DFT results

formula  space group  system  functional  remark  result
the aqueous cleavage of the Si-O bond of SiF2-O in the ring SiF2O(SiH2O) (a cluster model of strained SiO2) by water  -  3 further explicit waters, in pure water, associative path  r²SCAN-D4/SMD//B3LYP-D4  this method missed its lab check; no saddle was found, so a constrained structure stands in for it; in ωB97M-V/SMD it lies below a neighboring minimum, so is no barrier from that side  G(TS1) − G(separated reactants) for Si–O formation at 25 °C 21.7 kJ/mol
the reactant complex of the gas-phase reaction Al(CH3CH(CH3)O)(CH3)2 + Si(O)(OSiH3)2 → Al(OSi(OSiH3)2(OCH(CH3)2))(CH3)2  -  singlet; second reactant: a molecular model of a silanone, which is an Si=O; surface modeled: silica  ωB97X-D3(BJ)  -  entropy difference ΔS vs. free reactants (298 K, 1 bar) -224.2 J/(mol K); r(Al–O) for the extra bond linking the two reactants 1.90 angstrom; Mayer bond order (MBO) of the additional Al–O bond linking the reactants 0.58; net Hirshfeld charge on the first reactant moiety 0.22 e
bare Cu2O(111)  -  ordered monolayer of the sulfonic acid C10H5F17O3S (R-SO3H → RSO3* + H*, R = 1H,1H,2H,2H-perfluorodecyl, H* on a surface anion), 2.15 molecules per nm², 2 per cell  rev-vdW-DF2  a non-stoichiometric surface may be more stable; includes a rearrangement of the surface  N_gauche in the tails 1 per cell; mean number of surface anchoring bonds 1 per molecule; average O–Cu bond length (molecule–surface) 1.87 angstrom
gaseous TeCl(NEtMe)  -  name: chloro(ethylmethylamido)tellurium  binary-encounter-Bethe (BEB) theory on Hartree-Fock orbitals with an ωB97M-V threshold  not checked against measurements  10 eV total electron ionisation (EI) cross-section 0.546 Å²; 12 eV total electron ionisation (EI) cross-section 1.35 Å²; 15 eV total electron ionisation (EI) cross-section 3.28 Å²; 20 eV total electron ionisation (EI) cross-section 7.30 Å²; 30 eV total electron ionisation (EI) cross-section 12.9 Å²; 50 eV total electron ionisation (EI) cross-section 17.3 Å²
W(110) with adsorbed W(CH3)2  -  -  optB88-vdW//rev-vdW-DF2  the same calculation in rev-vdW-DF2 missed its lab check  energy of formation from W(s), CH4(g) and H2(g) 0.86 eV
As–Se pair (neutral atoms, isolated)  -  lowest electronic state found, head-on collision, vs. center-of-mass energy  scalar-relativistic PBE0  not checked against measurements  closest-approach distance at 1 eV 1.706 angstrom; closest-approach distance at 3 eV 1.646 angstrom; closest-approach distance at 10 eV 1.510 angstrom; closest-approach distance at 30 eV 1.315 angstrom; closest-approach distance at 100 eV 1.049 angstrom; closest-approach distance at 300 eV 0.816 angstrom
Ta segregated to the coincidence interface between Mo(110) and TiN(001)  -  A = 0.84 nm² per solute, coincidence lattice of 12:10 surface meshes, azimuthal rotation 26.2°, TiN strained by -1.9% and -4.1%  DFT-r2SCAN  this method missed its lab check; an idealized interface, with no sites tried inside the TiN; the fracture surfaces are metastable  effect of solute on work of separation, per solute atom, Rice-Wang (positive = cohesion-enhancing, negative = embrittling), Mo-side fracture surface carrying the solute 0.01 eV; change in work of separation per unit area (solute on the Mo fracture surface) 0.00 J/m²
Au substituting for Si at the Σ5 (210)[001] symmetric tilt grain boundary in diamond-cubic Si  -  substituting for Si 3.0 Å from the boundary plane, charge 0, one solute atom per 0.99 nm²  DFT-r2SCAN  not checked against measurements  energy of the segregated solute minus that of the solute on a substitutional site in bulk Si -0.24 eV
gaseous SbHCl2  -  name: dichlorohydridoantimony  ωB97X-D3(BJ)  -  Hirshfeld charge on Sb 0.41 e; Hirshfeld charge on H -0.05 e; per-atom Cl Hirshfeld charge -0.18 e
Ca-doped Al0.67Sc0.33N in the planar-constrained layered hexagonal phase (12.5% cation substitution, compensating vacancies at 4.17% of N sites)  -  relaxed lattice parameters and positions (zero stress), one Al26Sc16Ca6N46 SQS, no configurational averaging  DFT-PBEsol  not checked against measurements  cell parameter a 3.509 angstrom; c 4.387 angstrom
clean NiSi(010) surface (indexed in Pnma with b as the shortest axis)  -  surface Si atom (bonded to 4 Ni and Si, and to S of the adsorbate; 0.1 Å above the adsorbate-free surface's top heavy atom) beside reacted SOCl2 (split into OS (on Ni and Si) and 2 × Cl (on Si)), coverage 0.89 × 10¹⁴ cm⁻²  r²SCAN on r²SCAN+rVV10 geometries  the thin slab distorts; the surface is metastable, as it has a lower form; other products may be lower  atoms-in-molecules (AIM) charge on Si in the ground state 0.69 e; final-state partial charge on Si from Bader analysis, including the charge of the core hole -0.21 e
a-InGaZnO4 (low density, 5.24 g/cc)  -  Ga atom (bonded to 4 O at 1.81 to 1.89 Å) (the higher in coupling of 2 such), quenched structure 2, no defects  LAK on r²SCAN geometries  such values missed their lab check; a learned potential made the glass  ⁷¹Ga quadrupolar coupling constant C_Q 15.6 MHz
Sn substituting for Ti at the (011) twin boundary in C54 TiSi2  -  one solute atom per 1.13 nm², with a the shortest axis and c the longest  DFT-PBEsol  not checked against measurements; the fracture surfaces are metastable  Δ(2γ_int) per solute atom in the Rice-Wang model, solute at its most stable site on either fracture surface (negative = embrittling) -3.08 eV
bare Mo(110) surface  -  reaction Zr(NMe2)4 → Zr(NMe2)3* + NMe2* (Zr(NMe2)4 = tetrakis(dimethylamido)zirconium), in-plane cell area 1.12 nm², pressure of the gas 10 Pa  transition-state theory on optB88-vdW//r²SCAN+rVV10  r2SCAN+rVV10 missed its lab check on sticking probabilities; a higher saddle may lie on the way; crowded by its periodic images; the product can fall back, so it assumes a further step that takes 1 s  log₁₀ of the net reaction rate per surface site (s⁻¹) at 150 °C, side reactions ignored 2.7; log₁₀ of the net reaction rate per surface site (s⁻¹) at 250 °C, side reactions ignored 2.3; log₁₀ of the net reaction rate per surface site (s⁻¹) at 350 °C, side reactions ignored 2.1; log₁₀ of the net reaction rate per surface site (s⁻¹) at 450 °C, side reactions ignored 2.0
gas-phase dissociative ionization e⁻ + SeCl(OMe) → Se(OMe) + Cl⁺ + 2 e⁻  -  -  ωB97M-V//ωB97X-D3(BJ)  not checked against measurements  thermodynamic threshold energy at 0 K 15.62 eV
an extra Mo atom in amorphous AlN  -  charge +4, Fermi level at mid-gap, mean over cells' lowest sites  DD-PBE0 on r²SCAN geometries  not checked against measurements; a learned potential made the glass  solution energy (atomic Mo reference) -0.72 eV
aqueous cleavage of the In-O bond of In(OH)2(H2O)-OGa(OH)2(H2O) (a cluster model of an oxide of In, Ga, Zn or Sn, such as IGZO or ITO) by HF with H3O⁺  -  explicit solvation by 3 extra waters, 1 molar etchant in preassociated form, bond from metal to entering group formed first  ωB97M-V/SMD//B3LYP-D4  this method missed its lab check; includes the metal's uptake of water; the metal may hold too few waters; forms with a further bridge, which can be much lower, were left out  Gibbs energy change ΔG for forming the prereaction complex from the separated reactants at 25 °C -117.1 kJ/mol; G(TS1) − G(separated reactants) for In–F formation at 25 °C -87.3 kJ/mol; ΔG(separated reactants → intermediate) at 25 °C, with the bond still intact and a new ligand other than water on the metal -130.6 kJ/mol; relative free energy of TS2 at 25 °C (In-O cleavage, separated reactants taken as zero) -74.1 kJ/mol; ΔG of the product complex vs. separated reactants (25 °C) -118.2 kJ/mol
amorphous In-Ga-Zn-O (In:Ga:Zn = 10:1:1)  -  O atom (bonded to 2 In and 1 Ga at 1.89 to 2.12 Å), quenched structure 3, no defects  r²SCAN with semicore states  such values missed their lab check; a learned potential made the glass  ¹⁷O quadrupolar coupling constant C_Q 4.41 MHz
gas-phase dissociative ionization e⁻ + Ru(chd)(CO) → Ru(CO) + chd⁺ + 2 e⁻  -  chd: 1,3-cyclohexadiene  B2GP-PLYP-D3(BJ)//ωB97X-D3(BJ)  not checked against measurements  thermodynamic threshold energy at 0 K 10.97 eV
amorphous In-Ga-Zn-O (In:Ga:Zn = 4:1:1)  -  O atom (bonded to 3 In and 1 Ga at 1.89 to 2.23 Å), quenched structure 3, no defects  DFT-r2SCAN  such values missed their lab check; a learned potential made the glass  ¹⁷O quadrupolar coupling constant C_Q -1.92 MHz; EFG asymmetry parameter η 0.74
clean (100) surface of TiN  -  C atom (bonded to 2 H, C and Al, and to Ti of the surface) of intact adsorbed AlEt3, coverage 0.86 × 10¹⁴ cm⁻²  r²SCAN ΔSCF on r²SCAN+rVV10 geometries  not checked against measurements; the hole is probably overscreened in this small cell  core-level C 1s binding-energy shift (relative to C bonded to 2 H, C and Al in gaseous AlEt3, after adding the adsorbate-free surface's work function) -1.96 eV; final-state (screening) part of the C 1s shift (relative to C bonded to 2 H, C and Al in gaseous AlEt3, after adding the adsorbate-free surface's work function) -2.10 eV
4H-silicon carbide  P63mc, hexagonal  Mg(Si), polytype 4H, total charge Q = -2, local symmetry C_3v  HSE06 at r²SCAN's lattice  -  average distance between the defect Mg atom and 4 neighboring C atoms 2.085 angstrom
Ru  P63/mmc  Br migration by the interstitial mechanism, in the fastest direction, within the (001) plane, under 1 bar of Br2, as if the solution stayed dilute and no compound formed  RPBE + harmonic transition-state theory on rescaled r²SCAN geometries and vibrations  not checked against measurements; the small cell strains the interstitial, raising its energy; the small cell strains the saddle, raising its energy  log10 permeability in atoms/(m·s) at 100 °C -117.3; log10 permeability in atoms/(m·s) at 400 °C -57.4; log10 permeability in atoms/(m·s) at 800 °C -29.6
zinc blende GaN doped with 16.7% In on the cation sites  -  relaxed lattice parameters and positions (zero stress), one Ga40In8N48 SQS, no configurational averaging  DFT-PBEsol  the same calculation in HSE06 missed its lab check  calculated band gap (counting any defect levels) 1.18 eV
amorphous HfO2 film surface with an areal OH density of 6.7/nm²  -  reaction [C2H5O]* + Hf(OtBu)4 → OtBu* + [C2H5O]Hf(OtBu)3 (Hf(OtBu)4 = tetrakis(tert-butoxo)hafnium) at a full inhibitor layer of ethanol (bound by EtOH + OH* → C2H5O* + H2O; 5.9 per nm²), in-plane cell area 1.19 nm², pressure of the gas 10 Pa  transition-state theory on optB88-vdW//r²SCAN+rVV10  not checked against measurements; crowded by its periodic images; from a constrained structure, not a true saddle; in the adsorbed product the ligand only bridges to the surface; one patch of a glass that a learned potential made; the constraint may raise the top; the separated products may be too high; with estimated vibrations  log₁₀ of the net reaction rate per surface site (s⁻¹) at 150 °C, side reactions ignored -26.7; log₁₀ of the net reaction rate per surface site (s⁻¹) at 250 °C, side reactions ignored -23.2; log₁₀ of the net reaction rate per surface site (s⁻¹) at 350 °C, side reactions ignored -20.8
fourth intermediate in the aqueous cleavage of the Si-O bond of SiF3-OGe(OH)3 (a cluster model of SiGe's oxide) by HF  -  3 further explicit waters, etchant at 1 mol/L, associative path; at this point: adduct  B3LYP-D4/C-PCM  -  silicon–oxygen separation along the bond to the leaving group 2.058 angstrom
BaCdGe  P63/mmc  r2SCAN structure  HSE06 + Boltzmann transport with a constant mean free path  the same calculation in r2SCAN missed its lab check; its Fermi surface is small, so slight doping could change this greatly; the mean Hall coefficient's sign depends on the scattering that is assumed; so anisotropic that a polycrystal's value can lie far from the mean  low-field Hall coefficient R0 for H ∥ a at T = 295 K -133 ×10⁻¹⁰ m³/C; RH (ordinary, B → 0, B ∥ c, T = 295 K, negative if electron-like) 194 ×10⁻¹⁰ m³/C; orientation-averaged normal Hall coefficient at 295 K (low field, negative for n-type conduction) -23.9 ×10⁻¹⁰ m³/C
clean (0001) facet of α-phase Al2O3  -  ordered monolayer of the carboxylic acid C9H18O2 (R-COOH → RCOO* + H*, R = octyl, H* on a surface anion), surface density 2.56 molecules per nm², 1 in each cell  optB88-vdW on rev-vdW-DF2 geometries  not checked against measurements  energy change per molecule on reaction of the gas with the uncoated surface (negative if energy is released) -3.16 eV
β-ZrF4(100) with one extra ZrF4 unit  -  reaction Zr* + 4 F* + 3 SiCl4(g) → ZrFCl3(g) + 3 SiFCl3(g) at the added Zr atom (originally bonded to 6 F), surface area of 1.54 nm² per cell  HSE06-D3(BJ)//r²SCAN+rVV10  r2SCAN+rVV10 missed its lab check on which materials etch  ΔE_overall per atom removed 0.76 eV
substitutional Nb–S vacancy complex, with Nb at the Mo site, in freestanding monolayer 2H-MoS2  -  -  rev-vdW-DF2  such values missed their lab check  (0/1−) level relative to the valence band maximum 0.57 eV; (0/1−) level's depth below the conduction band minimum 1.16 eV; CTL (0/-1) w.r.t. vacuum -5.59 eV
gas-phase reaction GeMe3(NEt2) → GeMe2(NEt2) + Me  -  -  a collision-limit estimate on CCSD(T)//PBE0-D3(BJ)  not checked against measurements  log₁₀ of the upper-bound high-pressure-limit rate coefficient in s⁻¹ at 200 °C -17.2; log₁₀ of the upper-bound high-pressure-limit rate coefficient in s⁻¹ at 300 °C -11.0; log₁₀ of the upper-bound high-pressure-limit rate coefficient in s⁻¹ at 400 °C -6.6
step in which adsorbed MoCl5 and adsorbed SiCl3 react to give adsorbed MoCl4 and adsorbed SiCl4 on Si-terminated Mo3Si(110)  -  -  rev-vdW-DF2  -  length of the breaking Mo-Cl bond in the transition state 3.06 angstrom; Cl–Si distance in the transition state, forming bond 3.07 angstrom; magnitude of the imaginary vibrational wavenumber at the saddle point, slab kept rigid 107 cm^-1; net Bader charge of the adsorbate at the transition state -1.95 e; zero-point energy contribution to the forward activation barrier -0.01 eV